Calculated properties

With r2SCAN meta-GGA, we obtain for SrRhIrP2 (P3221, No. 154) a ρ of 7.99 g/cm3, an energy above the lowest-energy combination of other phases of -12 meV/atom and a cohesive energy (E_coh) of 5.31 eV atom⁻¹.